[DFT (PBE)] lead metasilicate (PbSiO₃) in Pm3̄m, at the lattice parameters of PbGeO₃: lowest zone-center optical phonon frequency (negative if imaginary) = -257.9 cm⁻¹